{"compound": "gas-phase protolysis Si(CH3)3(N(CH3)2) + CH3C(O)OH → Si(CH3)2(N(CH3)2)(OC(CH3)(O)) + CH4", "method": "transition-state theory with Eckart tunneling on ωB97M-V//ωB97X-D3(BJ)", "remark": "this method missed its lab check on rates", "log10 of the rate constant in cm³ molecule⁻¹ s⁻¹ (100 °C, high-pressure limit)": -37.2, "log10 of the rate constant in cm³ molecule⁻¹ s⁻¹ (200 °C, high-pressure limit)": -32.8, "log10 of the rate constant in cm³ molecule⁻¹ s⁻¹ (300 °C, high-pressure limit)": -29.9, "log10 of the rate constant in cm³ molecule⁻¹ s⁻¹ (400 °C, high-pressure limit)": -27.8}
{"compound": "step Si3H8* + F* -> SiH3SiH2SiH2* + HF* on Si-terminated C54 TiSi2(111) at 13.2 F per nm² precoverage", "system": "1.36 nm² cell", "method": "r2SCAN+rVV10//rev-vdW-DF2", "remark": "the same calculation in rev-vdW-DF2 missed its lab check on clean surfaces' barriers; the surface itself rearranges; the layer rearranges into a lower form than its reference; it may split as it lands; the layer has a lower arrangement that the search missed; the barrier may be too high, as the path starts above the reactants' lowest state; the search may have missed a lower arrangement of the layer; may include a further rebuilding of the surface; the layer is metastable", "activation barrier from the separately adsorbed reactants [eV]": 2.81}
{"compound": "AlH3(N(CH3)3)(ads) → AlH2(N(CH3)3)(ads) + H(ads) on RuAl(110) (Al/Ru-terminated)", "method": "r2SCAN+rVV10//rev-vdW-DF2", "remark": "this method puts whole depositions too far uphill; the slab's lower magnetic state isn't used", "reaction energy (each species adsorbed separately) [eV]": -0.51}
{"compound": "HfZrO4 (hafnium zirconate)", "space_group": "No. 7", "system": "H_i–Mg_Hf pair, polar orthorhombic phase, Hf and Zr in alternate (001) planes, charge 0, spin 1/2, about C1 symmetry, nucleus: O with 2 Hf at 2.02 to 2.22 Å and 1 Zr at 2.17 Å, 2.59 Å from the atom with the most spin", "method": "DFT-HSE06", "remark": "this charge is never the stable one", "isotropic ¹⁷O hyperfine coupling a [MHz]": -14.2, "axial ¹⁷O hyperfine coupling b (A∥ = a + 2b) [MHz]": -12.5, "quadrupole coupling eQVzz/h of ¹⁷O [MHz]": 1.87, "field-gradient asymmetry η": 0.71, "net spin on the atom (in its Voronoi cell) [electrons]": 0.071, "net s spin on the atom (in its PAW sphere) [electrons]": 0.002}
{"compound": "aqueous conversion of [Zn(C2H3O2)3(H2O)3]⁻ (octahedral, singlet, ligand bound by 3 carboxyl O) to [Zn(C2H3O2)3(H2O)2]⁻ (trigonal bipyramidal, singlet, ligand bound by 3 carboxyl O)", "system": "balanced by liquid water; ligand, in any protonation state: acetate", "method": "r2SCAN-D4/SMD//B3LYP-D4 with no outer waters", "remark": "not checked against measurements", "standard Gibbs energy change at 25 °C [kJ/mol]": -5.4}
{"compound": "bare (001) surface of monoclinic HfO2", "system": "N atom (bonded to 3 H, and to Hf of the surface; donating an H bond to O) of intact adsorbed NH3, coverage 0.95 per nm²", "method": "r2SCAN ΔSCF on r2SCAN+rVV10 geometries", "remark": "its lab check passed, but had no case like this; the surface is metastable, as it has a lower form", "core-level N 1s binding energy (from the vacuum level of the adsorbate-free surface, calibrated to one measured line) [eV]": 406.02}
{"compound": "adsorbed Co_2 cluster on clean Si0.5Ge0.5(100) with buckled p(2×2) dimer rows", "system": "lowest form found, including any reaction with the surface", "method": "rev-vdW-DF2", "remark": "the same calculation in r2SCAN+rVV10 missed its lab check; an atom lies within the surface; it reacts with the surface, and a lower structure may well be missing", "binding energy per atom against isolated adatoms (positive if bound) [eV]": 0.46, "energy per atom relative to the bulk metal [eV]": 0.15, "binding energy per atom against free atoms (positive if bound) [eV]": 5.02}
{"compound": "gas-phase ligand exchange NbH3Cp2 + AlCl3 → NbH2Cp2Cl + AlHCl2", "method": "ωB97M-V//ωB97X-D3(BJ)", "remark": "not checked against measurements", "reaction enthalpy at 298 K [kJ/mol]": 66.3, "Gibbs energy of reaction at 100 °C and 1 bar [kJ/mol]": 62.3, "Gibbs energy of reaction at 200 °C and 1 bar [kJ/mol]": 61.3, "Gibbs energy of reaction at 300 °C and 1 bar [kJ/mol]": 60.3, "Gibbs energy of reaction at 400 °C and 1 bar [kJ/mol]": 59.2}
{"compound": "amorphous In-Zn oxide (In:Zn = 1:2)", "system": "O atom (of a hydroxyl; neighbours Zn at 2.05 Å (which has 4 O), Zn at 2.23 Å (4 O), In at 2.29 Å (6 O), Zn at 2.44 Å (5 O); H at 0.972 Å; 0.97 Å from the defect) at interstitial H (charge +1; as a hydroxyl; nearest metals Zn at 2.4 Å, Zn at 2.6 Å, Zn at 2.6 Å, In at 2.7 Å and Zn at 2.8 Å)", "method": "r2SCAN with a full core hole", "remark": "such values missed their lab check; a learned potential made the glass", "shift of the onset of the O K-edge absorption (relative to the same atom without the defect) [eV]": 1.99, "shift of the centroid of the O K-edge absorption (relative to the same atom without the defect) [eV]": 0.79}
{"compound": "β-gallium sesquioxide", "space_group": "No. 12", "system": "P_O center, on the O site with 3 Ga neighbours at a mean 1.91 Å, net spin 0 μB at charge +3 and 1 μB at charge +2, in a metastable form at charge +3", "method": "DD-r2SCAN", "remark": "it has rearranged away from the named sites; a lower electronic state was found; one charge is never the lowest (negative U); one vibration describes it poorly; such values missed their lab check", "Huang Rhys factor (charge +3, from the geometry of charge +2)": 37, "effective phonon energy (charge +3, along the +3/+2 configuration coordinate) [meV]": 68, "effective phonon energy (charge +2, along the +3/+2 configuration coordinate) [meV]": 36}
{"compound": "aqueous-phase Si–H bond breaking induced by the NH2O⁻ ion in the Si native-oxide model cluster Si(OSiH3)2(SiH3)–H", "system": "3 further explicit waters, etchant at 1 mol/L, associative path", "method": "LC-ωPBE-D3(BJ)/SMD//B3LYP-D4", "remark": "this method missed its lab check; no saddle was found, so a constrained structure stands in for it", "Gibbs energy of the first transition state relative to the separated reactants (Si-O forms, 25 °C) [kJ/mol]": 29.9}
{"compound": "a-InGaZnO (In:Ga:Zn = 1:3:2)", "system": "O atom (of those within 4 Å) whose 1s level changes most at an O vacancy (charge 0)", "method": "r2SCAN with half a core hole", "remark": "such values missed their lab check; a learned potential made the glass; some sites include a lasting rearrangement of the glass", "scatter (1σ) of the centroid of the O K-edge absorption (over 32 sites) [eV]": 0.22, "centroid of the O K-edge absorption (over 528 to 548 eV, with 1 eV broadening, calibrated to ZnO's measured peak, mean over the 10 sites where it's bonded to 2 Ga and 1 Zn) [eV]": 539.10, "centroid of the O K-edge absorption (over 528 to 548 eV, with 1 eV broadening, calibrated to ZnO's measured peak, mean over the 5 sites where it's bonded to 1 Ga and 3 Zn) [eV]": 539.00, "centroid of the O K-edge absorption (over 528 to 548 eV, with 1 eV broadening, calibrated to ZnO's measured peak, mean over the 4 sites where it's bonded to 1 In, 2 Ga and 1 Zn) [eV]": 538.86, "centroid of the O K-edge absorption (over 528 to 548 eV, with 1 eV broadening, calibrated to ZnO's measured peak, mean over the 3 sites where it's bonded to 1 In, 1 Ga and 1 Zn) [eV]": 538.93}
{"compound": "Si(100)-(2×1) surface made up of H–Si–Si–NH2 dimers with all NH2 groups on one side of the row", "system": "band of the Hf-Cl stretch of Cl bonded to Hf (the lower in wavenumber of 2 such; one mode per cell) at the reacting site after the step N-H* + HfCl4 → N-HfCl3* + HCl, 1.2 nm² cell", "method": "DFT-PBEsol", "remark": "the product may have lower forms; less sure, as it couples to atoms that were held", "harmonic wavenumber [cm-1]": 301}
{"compound": "baddeleyite (zirconium(IV) oxide)", "system": "Ti_Zr–F_O pair, in its lowest form at each charge", "method": "DFT-HSE06", "remark": "the supercell may bias an open shell's anisotropy; not checked against measurements", "slope of the formation energy with tensile biaxial strain in the (001) plane (charge 0) [meV/%]": 36, "slope of the formation energy with tensile strain under uniaxial stress along [100] (charge 0) [meV/%]": 8}
{"compound": "cubic yttrium sesquioxide", "system": "interstitial manganese (Mn_i) diffusion, path: the lowest for long-range travel, charge +3", "method": "DFT-r2SCAN", "remark": "depends on the cell's size; not checked against measurements", "migration barrier [eV]": 1.04}
{"compound": "ZB gallium monoarsenide", "system": "Ta_i center, net spin 2 μB at charge +1 and 1 μB at charge 0", "method": "HISS", "remark": "such values missed their lab check", "vertical photoionization energy (electron release from charge 0) [eV]": 0.39, "vertical emission energy if radiative (hole capture at charge 0) [eV]": 1.32}
{"compound": "hydroxylated α-Al2O3(0001), with 15.3 bridging OH per nm²", "system": "intact adsorbed Al(OMe)3, coverage 0.73 per nm²", "method": "r2SCAN on r2SCAN+rVV10 geometries", "shift of the vacuum level by the adsorbate (relative to the adsorbate-free surface) [eV]": 0.18}
{"compound": "bare tetragonal SrTiO3(001), TiO2-ended", "system": "ordered monolayer of the carboxylic acid C5H10O2 (R-COOH → RCOO* + H*, R = butyl, H* on a surface anion), 3.3 molecules per nm², 1 per cell", "method": "rev-vdW-DF2", "remark": "not checked against measurements", "reaction energy per molecule (from the uncoated surface and the gas, negative if favourable) [eV]": -2.52, "reaction energy per area (from the uncoated surface and the gas, negative if favourable) [eV/nm²]": -8.3}
{"compound": "AlOs", "space_group": "No. 221", "system": "vacancy-assisted yttrium migration, on Al's site, paired with a vacancy of Al", "method": "DFT-r2SCAN", "Bader charge of Y (at the transition state) [e]": 1.50, "magnetic moment of Y (at the transition state) [μB]": 0, "relaxation volume (at the transition state) [Å³]": 14.4, "shortest Y-Os distance (at the transition state) [Å]": 2.72, "shortest Y-Al distance (at the transition state) [Å]": 3.00}
{"compound": "bare (10-10) surface of AlN", "system": "ordered monolayer of the thiol C6H5F9S (R-SH → RS* + H*, R = 1H,1H,2H,2H-perfluorohexyl, H* on a surface anion), 3.24 molecules per nm², 1 per cell", "method": "BEEF-vdW on rev-vdW-DF2 geometries", "remark": "this kind of calculation missed its lab check; such changes were mostly too negative", "change in work function on coating (the step in the vacuum level, with no band bending) [eV]": 0.73}
{"compound": "β-Si3N4(0001) with NH2 and NH coverages of 6.0 and 6.0 nm⁻²", "system": "band of the antisymmetric Si-N stretch of NH bonded to two Si (one mode per cell) at the reacting site after the step N-H* + HfBr4 → N-HfBr3* + HBr, 1.5 nm² cell", "method": "DFT-PBEsol", "remark": "not checked against measurements; the product may have lower forms", "infrared intensity (per cell, field normal to the surface) [km/mol]": 8.5}
{"compound": "a shorted capacitor of polar (Pca21) HfO2 (001) between W(110) electrodes", "system": "8 cation planes thick, bcc W strained to fit the film, abrupt single-domain model, polarization counted from cubic fluorite, polarized from bottom to top, with one O moved from the film's outermost layer into the electrode at the top interface, one per 79 Å², neutral cell", "method": "LDA on r2SCAN+rVV10 geometries", "remark": "the same calculation in r2SCAN+rVV10 missed its lab check", "energy to move that O into the electrode [eV]": 2.94}
{"compound": "bilayer of GaSe-type GaInS2 (S-In-Ga-S from the bottom) on SnS2 in AbC BccB stacking", "system": "sites lettered from the bottom, anions in capitals, strained to a common lattice", "method": "rev-vdW-DF2", "remark": "not checked against measurements", "energy relative to AbC AbbA stacking [meV per unit cell]": 1.55, "interlayer spacing between the facing atomic planes [Å]": 3.001, "electrostatic potential step (vacuum above minus below) [mV]": 394.0, "interlayer shear mode of rigid layers [cm-1]": 16.5, "interlayer breathing mode of rigid layers [cm-1]": 31.1}
{"compound": "zinc-blende aluminium arsenide", "system": "He_i center, in the lowest form on its migration path", "method": "DFT-r2SCAN", "remark": "not checked against measurements", "isotropic principal value of the elastic dipole (positive if it expands the crystal) (charge 0) [eV]": 1.9}